Calculated properties

Within r2SCAN+rVV10, the reaction Si(SiH3)4(g) → Si(SiH3)3* + SiH3* (dissociative adsorption) at the two atoms of one dimer (bare Si and bare Si) on otherwise chlorine-covered, 2×1-reconstructed (001) surface of silicon (simulation cell of area 2.36 nm²) is found to have a zero-point energy correction to the activation barrier from the adsorbed state of -0.07 eV, a zero-point energy of the transition state relative to that of the isolated reactants of -0.05 eV, a ZPE(adsorbed pre-reaction complex) − ZPE(separated reactants) of 0.03 eV and a zero-point correction to the reaction energy (from the separated reactants to the product) of 0.05 eV. Pt_Zr at the (111) CTB with a cation twin plane in cubic ZrN (space group Fm-3m) was studied in PBEsol on r2SCAN geometries (remark: not checked against measurements; the reference site may not be converged; a lower structure may be missing), where its ΔE_seg (site adjacent to the fault plane, nearest position, negative = segregation favored) equals -0.203 eV. tetragonal (P42/nmc) Hf0.5Zr0.5O2 (clamped to the polar phase's (111) plane at -2% biaxial strain, in its own lowest orientation, one quasi-random Hf16Zr16O64 cell) was studied in PBEsol (remark: the same calculation in r2SCAN+rVV10 missed its lab check; the tetragonal cell is distorted, and is tetragonal only on average), where its εr^S (static, mean) equals 23.8, its out-of-plane static permittivity at fixed strain, fourfold axis about 55° from the film normal equals 19.4, its lowest principal clamped static permittivity ε^S equals 17.1, its middle principal static relative permittivity at fixed strain equals 22.5 and its highest principal static relative permittivity at constant strain equals 31.7. The band of the symmetric N-H stretch of weakly hydrogen-bonded NH2 bonded to Si (3 modes per cell) at the reacting site before the step N-H* + Hf(OMe)4 → N-Hf(OMe)3* + MeOH on β-Si₃N₄(0001) with 6.0 NH₂/nm² and 6.0 NH/nm² (simulation cell of 1.5 nm²) was studied in PBEsol (remark: such values missed their lab check in r2SCAN+rVV10), where its mean harmonic wavenumber weighted by IR intensity equals 3367 cm-1. Within PBEsol on rescaled r2SCAN geometries (VASP), B on Ge's site at the coherent twin boundary on (111) in Ge (space group Fd-3m) (charge 0, with its carrier, as in a heavily doped crystal) (remark: not checked against measurements) is found to have a ΔE_seg (site adjacent to the fault plane, nearest position, negative = segregation favored) of 0.057 eV and a segregation energy at the lowest-energy site near the fault (negative = bound) of -0.001 eV. An O atom (bonded to 2 In and 2 Zn at 1.91 to 2.29 Å) in low-density a-InGaZnO₄ model with ρ = 5.53 g·cm⁻³ (quenched, defect-free, sample ID 1) was studied in r2SCAN (remark: such values missed their lab check; a learned potential made the glass), where its C_Q (e²qQ/h) of ¹⁷O equals -1.98 MHz and its quadrupolar asymmetry parameter ηQ equals 0.78. Within r2SCAN+rVV10 on r2SCAN geometries, an extra K atom in hydrogenated amorphous silicon carbonitride (SiCN:H) with 39% H (Fermi level at mid-gap) (remark: not checked against measurements; the glass is a bond-switching model) is found to have a most stable charge state of 1 e. Within PBEsol + Kubo-Greenwood, amorphous Ru80N20 (melt-quenched, atoms at rest) (remark: the same calculation in r2SCAN missed its lab check on glasses; a learned potential made the glass) is found to have a residual resistivity ρ0 of 107 micro-ohm cm. Gd_Al in alpha-Al₂O₃ (space group R-3c) (neutral charge state, defect density 1×10²⁰ cm⁻³) was studied in HSE06 (partly with r2SCAN force constants) + T-matrix and Boltzmann transport (remark: the same calculation in r2SCAN missed its lab check), where its average rate of phonon scattering by defects at 2 THz equals 5.9 ns⁻¹, its average rate of phonon scattering by defects at 3 THz equals 310 ns⁻¹, its average rate of phonon scattering by defects at 4 THz equals 390 ns⁻¹, its average rate of phonon scattering by defects at 6 THz equals 130 ns⁻¹, its average rate of phonon scattering by defects at 8 THz equals 150 ns⁻¹ and its average rate of phonon scattering by defects at 12 THz equals 180 ns⁻¹. gaseous CoS2 (name: cobalt disulfide) was studied in r2SCAN-D4//ωB97X-D3(BJ) (remark: the doublet is spin-contaminated, so the true gap may differ much; a ground state's spin is unsure), where its electronic spin-splitting energy, E(S = 1/2) − E(S = 5/2) equals 0.17 eV. Cu_Ge in rutile GeO₂ (charge -1, spin 1, about D2h symmetry, nucleus: O with 3 Ge at 1.89 Å, 4.35 Å from the atom with the most spin, mean of 2 alike) was studied in DD-PBE0 on HSE06 geometries, where its a_iso(¹⁷O) equals -3.88 MHz, its b(¹⁷O) in A∥ = a + 2b equals -1.25 MHz, its eQV_zz/h at the ¹⁷O nucleus equals 7.99 MHz and its ∫(ρ↑ − ρ↓) dV over the atom's Voronoi cell equals 0.012 electrons. Ag_Ga in β-Ga₂O₃ (global-minimum configuration found for each charge state) was studied in DD-r2SCAN (remark: the supercell may bias an open shell's anisotropy; not checked against measurements), where its algebraically smallest eigenvalue of Pij, the elastic dipole tensor, in the +1 charge state with EF at the valence-band edge (positive if the crystal expands) equals 2.9 eV, its second-largest principal value of the elastic dipole tensor Pij at q = +1 with the Fermi level at the valence band edge (positive sign for expansion) equals 5.1 eV and its largest principal elastic dipole component, q = +1, Fermi level referenced to and set at the VBM (positive sign for lattice dilation) equals 10.2 eV.